Computed values

Crystal  Space group  Case  Method  Remark  Result
TaPd  R-3m  -  HISS  -  DOS near E<sub>F</sub> (about ±0.2 eV) 0.729 states/eV per atom; average v<sub>F</sub> 5.586 10⁵ m/s; Hill shear modulus 51.97 GPa; E<sub>VRH</sub> 144.0 GPa; total energy with respect to the P4/nmm structure 388.1 meV atom⁻¹; Poisson's ratio ν<sub>H</sub> in the Hill approximation 0.385
MoP<sub>2</sub>  Cmc2<sub>1</sub>, #36  9 GPa  LDA  -  volume 13.7 Å3/atom
GeBiSbTe4  -  sheet  r2SCAN  -  m<sub>h</sub>* (harmonic average over directions) 0.473 m₀
Hf<sub>5</sub>Ni<sub>3</sub>  P4/mmm, #123  -  PET-OMat-S (machine-learned potential)  -  Hill shear modulus 43.54 GPa; E<sub>VRH</sub> 117.5 GPa; elastic modulus C<sub>11</sub> 191.3 GPa; elastic modulus C<sub>12</sub> 90.73 GPa; elastic modulus C<sub>13</sub> 109.0 GPa; elastic modulus C<sub>33</sub> 166.0 GPa
HfTiIr<sub>4</sub>Zn<sub>2</sub>  P4/mmm, #123  P4/mmm configuration, 33% heteroatomic pairs  r2SCAN  -  volume 14.8 Å3/atom
C12H12N2Te2  P-1  at 1.5 GPa  HSE06+D3  -  conduction-band effective mass 0.95 m₀
Ba2CaN2  I4/mmm  -  rSCAN  doubtful: it includes the strain energy of another functional's geometry  formation energy per atom -0.41 eV atom⁻¹
LiLa<sub>2</sub>CuO<sub>2</sub>S<sub>2</sub>  P-4m2, #115  -  PBEsol+U  -  calculated direct gap E<sub>g</sub>,dir 2.498 eV
USbAsO<sub>6</sub>  -  nanosheet, +1% equibiaxial in-plane strain  HSE06  -  calculated direct gap E<sub>g</sub>,dir 3.756 eV; strain energy per atom 1.155 meV atom⁻¹; average in-plane stress (tensile positive) 0.607 N/m
In<sub>3</sub>AlP<sub>3</sub>As  P3m1, #156  -  PET-MAD-S 1.6+D3(BJ) (machine-learned potential)  -  volume 24.6 Å3/atom
Fe<sub>3</sub>AlSn<sub>2</sub>  P6/mmm, #191  -  WC  -  DOS near E<sub>F</sub> (about ±0.2 eV) 0.542 states/eV per atom; spin polarisation of the electronic states near the Fermi level -51.96 %; max. atomic spin moment m<sub>s</sub> 1.714 Bohr magnetons; orbital moment m<sub>orb</sub> of the most strongly magnetic element 0.080 Bohr magnetons
C<sub>4</sub>H<sub>12</sub>I<sub>4</sub>N<sub>2</sub>  P-1, #2  1.5 GPa  HSE06  -  calculated direct gap E<sub>g</sub>,dir 2.769 eV